hydroxylated (-111) surface of monoclinic ZrO2 with 4.5 bridging OH groups per nm², Zr atom (in C5H6OZr; bonded to O and 5 C, and to 3 O of the surface) of the adsorbed product of the step (O)2Zr(C5H5)(NMe2)* + H2O → (O)2Zr(C5H5)(OH)* + HNMe2 (earlier: ZrCp(NMe2)3 binds at O-H and loses NMe2 as HNMe2, then the grafted group loses NMe2 as HNMe2 to another O-H), adsorption density 0.75 nm⁻²
functional: r²SCAN+rVV10
remark: the product may have lower forms
interatomic distance between bonded Zr and O atoms: 2.18 Å
minimum bond distance r_min(Zr–C): 2.53 Å
longest Zr–C bond: 2.59 Å
smallest r(Zr–O) to a substrate atom: 1.92 Å
longest Zr–O bond length to the surface: 2.25 Å
height z (z = 0 at the top heavy atom of the adsorbate-free surface): 0.8 Å

gaseous methoxo(methyl)bis(methylcyclopentadienyl)zirconium (Zr(MeCp)2Me(OMe)), Zr atom (bonded to O and 11 C), isolated gas-phase molecule
functional: r²SCAN+rVV10
interatomic distance between bonded Zr and O atoms: 1.95 Å
minimum bond distance r_min(Zr–C): 2.29 Å
longest Zr–C bond: 2.58 Å